Computed values

With r2SCAN, we obtain for the Ge_As defect in Ti4N2AsSb [#187] (1 out of 4) a substitution energy of 0.9 eV.